- rock-salt TiC (Fm-3m), +1.5% uniaxial strain along [110], other dimensions held: hybrid DFT (HSE06) computed band gap 0.00 eV
- Mg₂Sc₂Au₂AgZn (P4̄m2): r2SCAN+SOC computed band gap 0.00 eV
- SrGeSSe (P4/mmm): DFT-LDA computed band gap 0.52 eV
- Na₂Ga₂O₂SSe (Pm), -2% (001) biaxial strain: DFT (r2SCAN) computed band gap 2.91 eV
- Ba₂CaPbS₄ (barium calcium lead sulfide) (P2/m): RS-DDH computed band gap 3.13 eV
- CrCuTe₄ (chromium copper telluride) (P2/m), +3% (100) biaxial strain: HSEsol computed band gap 0.00 eV
- Na₂LiInBr₂Cl₄ (P1), ε_[100] = -0.8%, uniaxial: DFT (PBEsol) computed band gap 3.37 eV
- Sr2PdPtSn6 (Amm2): hybrid DFT (HSE06) computed band gap 0.00 eV
- Pt₂CuZn intermetallic (P4/mmm): OFR2 computed band gap 0.00 eV
- InAlSb₂ (indium aluminum antimonide) (R3m), ε_[112̄0] = +0.8%, uniaxial: HSEsol computed band gap 0.90 eV
- InVO4 (Cmcm): SCAN+rVV10 computed band gap 3.51 eV
- Sr3YAl8 (P3m1): hybrid DFT (HSE06) computed band gap 0.00 eV